Computed values

the cubic CsLiCrO<sub>4</sub>(1 1 0) surface in F-43m (d<sub>slab</sub> = 8.7 Å) was studied in PBE0 (remark: doubtful), where its electron affinity equals 3.6 eV.
the ε-In<sub>2</sub>S<sub>3</sub>(10-11) surface (d<sub>slab</sub> = 8.2 Å) was studied in PBE0@PBE, where its electron affinity equals 4.9 eV.
A sheet of WMoS2O2 was studied in PBEsol, where its electron affinity equals 4.3 eV.
Within PBE+D4, the hexagonal Sr<sub>2</sub>AgAuBi<sub>2</sub>(11-20) surface in P-6m2 (d<sub>slab</sub> = 9.8 Å) is found to have an electron affinity of 3.6 eV.
Within PBEsol, the (11-20) surface of CaAlAs in P3m1 (7.9 Å film) is found to have an electron affinity of 3.0 eV.
the orthorhombic ordered InTe<sub>0.5</sub>S<sub>0.5</sub>(1 0 0) surface in Pmn2<sub>1</sub> (d<sub>slab</sub> = 8.5 Å) was studied in PBEsol, where its electron affinity equals 4.2 eV.
Se<sub>Ge</sub> (q = 0) in a sheet of GeSb<sub>2</sub>Se<sub>4</sub> (calculated in a cell of 28 atoms) was studied in rev-vdW-DF2 (remark: doubtful), where its electron affinity equals 4.8 eV.
the CsCl-type KI(1 1 0) surface (d<sub>slab</sub> = 12.3 Å) was studied in PBE, where its electron affinity equals 2.0 eV. When KI (Fm-3m) is measured, the electron affinity is 1.1 eV.
the rhombohedral ordered Mg<sub>0.5</sub>Zn<sub>0.5</sub>Te(11-20) surface in R3m (d<sub>slab</sub> = 11.0 Å) was studied in r2SCAN, where its electron affinity equals 3.3 eV.
the orthorhombic Ta<sub>2</sub>O<sub>5</sub>(0 1 0) surface in Cmmm (d<sub>slab</sub> = 6.5 Å) was studied in PW91, where its electron affinity equals 3.7 eV. When Ta2O5 (phase not stated) is measured, the electron affinity is 3.3 eV.
Within PBE, the cubic Rb<sub>2</sub>Se(1 1 1) surface (d<sub>slab</sub> = 4.6 Å) is found to have an electron affinity of 1.4 eV.
the alpha-GeTe(11-20) surface (d<sub>slab</sub> = 8.3 Å) was studied in optB88-vdW, where its electron affinity equals 4.0 eV. Experiment gives GeTe (R3m) an electron affinity of 4.2 eV (2e+20 carriers per cm³, from Al-Al2O3-GeTe junction, tunnelling).
the rhombohedral ZnInAlS<sub>4</sub>(11-20) surface in R3m (d<sub>slab</sub> = 4.0 Å) was studied in PBE, where its electron affinity equals 4.2 eV.
Within vdW-DF-cx, a freestanding sheet of monoclinic Sb<sub>4</sub>AsTe<sub>4</sub>Br in Cm (2 ML) (remark: doubtful) is found to have an electron affinity of 4.8 eV.
the CuPt-ordered GaP<sub>0.5</sub>As<sub>0.5</sub>(11-20) surface (d<sub>slab</sub> = 8.0 Å) was studied in PBE0@PBE, where its electron affinity equals 3.4 eV.
the trigonal ordered Mg<sub>0.5</sub>Zn<sub>0.5</sub>O(11-20) surface in P3m1 (d<sub>slab</sub> = 6.6 Å) was studied in LDA, where its electron affinity equals 4.0 eV.
Within LDA, the monoclinic Cd<sub>3</sub>ZnS<sub>2</sub>Se<sub>2</sub>(0 1 0) surface in Cm (d<sub>slab</sub> = 4.2 Å) is found to have an electron affinity of 4.0 eV.
Within PBE, the β-Si<sub>3</sub>N<sub>4</sub>(0001) surface in P6<sub>3</sub>/m (d<sub>slab</sub> = 7.3 Å) is found to have an electron affinity of 3.8 eV. As measured, Si3N4 (amorphous) has an electron affinity of 2.1 eV.